r²SCAN predicts that Mg14ZrSn (space group Amm2) has an average Bader volume of Mg of 17.8 Å^3, an average Bader volume of Zr of 60.3 Å^3 and an average Bader volume of Sn of 47.5 Å^3.

r²SCAN gives CGaMnMo (space group P63mc, hexagonal) an average Bader volume of Mo of 13.6 Å^3, an average Bader volume of Mn of 10.0 Å^3, an average Bader volume of Ga of 16.2 Å^3 and an average Bader volume of C of 9.4 Å^3.

r2SCAN+rVV10 gives K2Sn2S5 (space group C2/c) an average Bader volume of K of 21.0 Å^3, an average Bader volume of Sn of 16.8 Å^3 and an average Bader volume of S of 31.9 Å^3.

r2SCAN+rVV10 predicts that Li2PtBr6 (space group P-31m) has an average Bader volume of Li of 3.6 Å^3, an average Bader volume of Pt of 16.0 Å^3 and an average Bader volume of Br of 34.2 Å^3.

r²SCAN gives Mn2RuN (space group R3m) an average Bader volume of Mn of 9.4 Å^3, an average Bader volume of Ru of 16.7 Å^3 and an average Bader volume of N of 9.4 Å^3.

r²SCAN predicts that Au4Ba2GaSn3 (space group P-4m2, tetragonal) has an average Bader volume of Ba of 26.8 Å^3, an average Bader volume of Au of 27.8 Å^3, an average Bader volume of Ga of 19.5 Å^3 and an average Bader volume of Sn of 23.8 Å^3.

r2SCAN+rVV10 gives C22H26Cd2N8O18 (space group P-1, triclinic) an average Bader volume of Cd of 15.1 Å^3, an average Bader volume of C of 8.6 Å^3, an average Bader volume of O of 17.3 Å^3, an average Bader volume of N of 11.3 Å^3 and an average Bader volume of H of 4.0 Å^3.

r²SCAN predicts that AuMg8Zn2 (space group C2/m, monoclinic) has an average Bader volume of Mg of 8.4 Å^3, an average Bader volume of Au of 53.5 Å^3 and an average Bader volume of Zn of 48.2 Å^3.

r²SCAN gives Ca2CuIn3 (space group Pmm2, orthorhombic) an average Bader volume of Ca of 14.9 Å^3, an average Bader volume of Cu of 23.2 Å^3 and an average Bader volume of In of 31.9 Å^3.

r²SCAN predicts that Mn2RhAuN (space group P4/mmm) has an average Bader volume of Mn of 10.2 Å^3, an average Bader volume of Rh of 15.0 Å^3, an average Bader volume of Au of 21.1 Å^3 and an average Bader volume of N of 8.9 Å^3.

r²SCAN gives AuPt2Zn3Zr3 (space group P-62m, hexagonal) an average Bader volume of Zr of 13.8 Å^3, an average Bader volume of Pt of 24.8 Å^3, an average Bader volume of Au of 23.3 Å^3 and an average Bader volume of Zn of 14.7 Å^3.

r²SCAN gives TlReO4 (space group P21/c) an average Bader volume of Tl of 28.6 Å^3, an average Bader volume of Re of 11.4 Å^3 and an average Bader volume of O of 17.1 Å^3.

r2SCAN+rVV10 predicts that GaPbRbSe3 (space group Cmcm, orthorhombic) has an average Bader volume of Rb of 29.3 Å^3, an average Bader volume of Pb of 25.2 Å^3, an average Bader volume of Ga of 14.9 Å^3 and an average Bader volume of Se of 38.4 Å^3.

r²SCAN gives Al2InPd3 (space group P4/mmm, tetragonal) an average Bader volume of Pd of 20.7 Å^3, an average Bader volume of In of 17.0 Å^3 and an average Bader volume of Al of 6.4 Å^3.

r²SCAN predicts that CoGaSc (space group P-62m, hexagonal) has an average Bader volume of Sc of 10.8 Å^3, an average Bader volume of Co of 17.8 Å^3 and an average Bader volume of Ga of 17.7 Å^3.

r²SCAN predicts that MgCrRh4In2 (space group P4/mmm) has an average Bader volume of Mg of 5.2 Å^3, an average Bader volume of Cr of 10.7 Å^3, an average Bader volume of Rh of 19.2 Å^3 and an average Bader volume of In of 15.0 Å^3.